Computed values

## CaBeC2O6 (space group C2)
DD-r2SCANH results
excess of the least direct gap over the band gap by DD-r2SCANH: 0.09 eV

## V2C (space group P-3m1)
r2SCAN results
formation energy: -0.6 eV per atom
lab value: V2C (phase not stated): formation enthalpy = -147.4 kJ/mol

## NbSbO4F2 (space group P1)
PET-OMAD, Reuss's bound at 300 K, on a structure that the potential relaxed and DFT didn't results
Reuss bulk modulus at 300 K by a learned potential: 34.8 GPa

## Co3Re3W2B4 (space group Pm)
PBE results
volume: 11 Å³ per atom